DFT results

With r²SCAN+rVV10, we obtain for BiSb3Te3 [R3m] a total magnetic moment per atom of 0.00 μ_B/atom.
Calculations on WCCl [No. 59] with r²SCAN+rVV10 yield a total magnetic moment per atom of 0.00 μ_B/atom.
Calculations on ScCrF6 [R-3] with DFT (r2SCAN) yield a total magnetic moment per atom of 0.00 μ_B/atom.
Calculations on Fe2VSi [No. 225] with DFT (PBE) yield a total magnetic moment per atom of 0.00 μ_B/atom.
Calculations on A15 Cr3Ge with DFT (r2SCAN) yield a total magnetic moment per atom of 0.00 μ_B/atom.
Calculations on TiNbO4 [No. 109] with r²SCAN+U yield a total magnetic moment per atom of 0.00 μ_B/atom.
Calculations on KHg3 [No. 221] with DFT (r2SCAN) yield a total magnetic moment per atom of 0.00 μ_B/atom.
With DFT (PBEsol), we obtain for SrNi2GeP [No. 129] a total magnetic moment per atom of 0.00 μ_B/atom.
With DFT (r2SCAN), we obtain for germanane (germanium monohydride) [No. 186] a total magnetic moment per atom of 0.00 μ_B/atom.
With DFT (r2SCAN), we obtain for PdPO4 [No. 15] a total magnetic moment per atom of 0.00 μ_B/atom.
With DFT (r2SCAN), we obtain for Mg2IrH7 [No. 225] a total magnetic moment per atom of 0.00 μ_B/atom.
With DFT (r2SCAN), we obtain for CaNi3ZnIn [No. 189] a total magnetic moment per atom of 0.00 μ_B/atom.
Calculations on La2FeAlO6 [P21/c] with r²SCAN+U yield a total magnetic moment per atom of 0.00 μ_B/atom.
With r²SCAN+rVV10, we obtain for RbInTe2 [No. 140] a total magnetic moment per atom of 0.00 μ_B/atom.
Calculations on La2I2Br [No. 166] with r²SCAN+rVV10 yield a total magnetic moment per atom of 0.00 μ_B/atom.
Calculations on Ba4NI4F [No. 50] with r²SCAN+rVV10 yield a total magnetic moment per atom of 0.00 μ_B/atom.
Calculations on cubic Li3Bi [Fm-3m] with hybrid DFT (HSE06) yield a total magnetic moment per atom of 0.00 μ_B/atom.
Calculations on NaMnMoN3 [No. 9] with hybrid DFT (HSE06) yield a total magnetic moment per atom of 0.00 μ_B/atom.
Calculations on TlCdBr3 [No. 62] with HSEsol yield a total magnetic moment per atom of 0.00 μ_B/atom.
Calculations on Sc2PtSi [No. 38] with DFT (r2SCAN) yield a total magnetic moment per atom of 0.00 μ_B/atom.
With r²SCAN+U, we obtain for CsCrVF5 [No. 74] (remark: the magnetic order is undecided) a total magnetic moment per atom of 0.38 μ_B/atom.
With DFT (r2SCAN), we obtain for NbMnH [P4/nmm] a total magnetic moment per atom of 0.00 μ_B/atom.
With r²SCAN+rVV10, we obtain for Zn6Sb5 [No. 167] a total magnetic moment per atom of 0.00 μ_B/atom.
Calculations on RbNa2BN2 [No. 139] with DFT (r2SCAN) yield a total magnetic moment per atom of 0.00 μ_B/atom.